First-principles data

Within DFT-PBE, wurtzite aluminum nitride in P63mc (+0.5% uniaxial strain along [0001]) is found to have a hole mass (harmonic mean over directions) of 0.666 m_e.

Within DFT-PBEsol, rhombohedral SiGe in R3m is found to have a hole mass (harmonic mean over directions) of 0.126 m_e.